{"compound": "unsupported (110) slab of rutile TiO₂ (space group P42/mnm) containing 6 cation layers", "system": "2×1 cell, bare, 1 Si_Ti per 38 Å² cell, dopants in the outermost cation layer", "method": "r2SCAN+rVV10", "remark": "not checked against measurements", "mean effective coordination number (ECoN) of Si": 4.9, "mean silicon bond length ⟨d⟩ [Å]": 1.761, "average net Bader charge per Si atom [e]": 3.20, "average change in host bond vectors far from the dopant sites [Å]": 0.00}
{"compound": "unsupported (110) slab of rutile GeO₂ (space group P42/mnm) containing 6 cation layers", "system": "unpassivated slab, 2×1 in-plane supercell, 1 Si in place of Ge per 36 Å², dopants mid-slab", "method": "r2SCAN+rVV10", "remark": "not checked against measurements", "mean effective coordination number (ECoN) of Si": 6.0, "mean silicon bond length ⟨d⟩ [Å]": 1.814, "average net Bader charge per Si atom [e]": 3.26, "average change in host bond vectors far from the dopant sites [Å]": 0.01}